Calculated properties

transition-state theory with Eckart tunneling on ωB97M-V//ωB97X-D3(BJ) predicts that the protolysis reaction RhCl(PF3)2(g) + (CH3)2NNH2(g) → Rh(CH3N(CH3)NH)(PF3)2(g) + HCl(g) (remark: this method missed its lab check on rates; overstated, as the saddle lies below the reactants; the pair may be trapped as a complex) has a log10 of the per-collision reaction probability at 100 °C in the high-pressure limit of -0.7, a log10 of the per-collision reaction probability at 200 °C in the high-pressure limit of -1.9, a log10 of the per-collision reaction probability at 300 °C in the high-pressure limit of -2.8 and a log10 of the per-collision reaction probability at 400 °C in the high-pressure limit of -3.4.